First-principles data

When interfacial B in the Mo(110)/Si<sub>3</sub>N<sub>4</sub>(0001) coincidence interface (beta polymorph of Si<sub>3</sub>N<sub>4</sub>) (minimum-energy interstitial site, 1 solute atom/1.05 nm², supercell matching 15:2 surface cells, rotation θ = 19.5°, ε(Si<sub>3</sub>N<sub>4</sub>) = 3.6%, 1.5%) is calculated with r²SCAN (remark: not checked against measurements; an idealized interface, with no sites tried inside the Si3N4), the ΔE<sub>seg</sub> from a bulk Mo interstitial site (negative = attractive) is -2.08 eV.
When O at the coincidence interface of Mo(110) with N-terminated wurtzite AlN(000-1) (one solute atom per 0.84 nm², matched at 6:5 surface cells, rotated by 19.5°, AlN strained by 1.4% and -0.6%) is calculated with GGA-PBEsol (remark: not checked against measurements; an idealized interface, with no sites tried inside the AlN; a lower, rearranged form isn't counted), the energy change on moving the solute from an interstitial site in bulk Mo to the most stable segregation site is -2.33 eV.